DFT results

compound, symmetry, case, method, volume [Å³/atom]
Ga₆AlP₂As₅, Cm, under uniaxial strain of +1% in the [100] direction, DFT (PBEsol), 22.4